Simulation summary

Formula & Symmetry & System & Functional & Surface energy [J/m²] \\
\hline
Ti3N & R-3c & (0001) surface, ending in half a plane of N over 3 Ti & r2SCAN & 2.69 \\
HgBeSe2 & I-42d & (102) surface, ending in Se over Hg2Be2Se2 & r2SCAN & 0.32 \\
BaGe & Cmcm & (001) surface, ending in BaGe over BaGe & r2SCAN & 0.49 \\
Sr8AuN4 & R-3m & (0001) surface, ending in half a plane of Au over 4 Sr & r2SCAN+rVV10 & 0.55 \\
monoclinic BiAsSe & C2/m & (001) slab, Se termination above Bi & r2SCAN+rVV10 & 0.23 \\
monoclinic Mg2Sn2As3P & C2 & (100) slab, a half layer of As termination above MgSn & r2SCAN+rVV10 & 0.87 \\
Ba8Bi4OF2 & I4/mmm & (101) surface, ending in half a plane of BaO over Ba & r2SCAN+rVV10 & 0.63 \\
orthorhombic CuGa2O(SeO3)3 & Pmna & (001) slab, O termination above Se & r2SCAN & 0.10 \\
tetragonal Sc3Ir4Zn & P4/mmm & (100) slab, a half layer of Ir termination above Sc3Zn & r2SCAN & 2.38 \\
tetragonal GdTl & P4/mmm & (101) slab, GdTl termination above GdTl & r2SCAN & 0.86 \\
C8H4N4O2Pb & C2221 & (001) surface, ending in 2 H over O & r2SCAN+rVV10 & 0.20 \\
Tb2Ti2O5S2 & I4/mmm & (001) surface, ending in S over Tb & r2SCAN & 0.35 \\
tetragonal SrCo2Ge2 & I4/mmm & (103) slab, Co termination above Ge & r2SCAN & 1.01 \\
rhombohedral RbCeSe2 & R-3m & (10-14) slab, Se termination above RbCe & r2SCAN+rVV10 & 0.45 \\
orthorhombic Sc5As4Te & Immm & (010) slab, Sc5As4Te termination above Sc5As4Te & r2SCAN & 0.59 \\
Zr3AlC & Cmcm & (010) surface, ending in half a plane of Al over 2 Zr & r2SCAN & 1.84 \\
Pt2AuAl & P4/mmm & (100) surface, ending in half a plane of Pt over AuAl & r2SCAN & 1.67 \\
tetragonal Mg2Cd3TeS4 & I-4m2 & (001) slab, a half layer of Te termination above Cd & r2SCAN+rVV10 & 0.76 \\
eta-Fe5Si3 & - & (10-10) slab, Si termination above Fe & r2SCAN & 2.21 \\
monoclinic Sr2PtGe & P21/m & (001) slab, Sr termination above Pt & r2SCAN & 0.72 \\
orthorhombic Sr2Cu3 & Cmcm & (110) slab, Sr termination above Sr and Cu & r2SCAN & 0.80 \\
hexagonal Zr5Pb3Sb & P63/mcm & (0001) slab, a half layer of Zr2Sb termination above Zr3Pb3 & r2SCAN & 1.32 \\
L21 Co2FeGa & - & (100) slab, a half layer of FeGa termination above 2 Co & r2SCAN & 2.77 \\
trigonal NiCoAsO6 & P-31c & (0001) slab, a half layer of Ni termination above 3 O & r2SCAN & 0.95 \\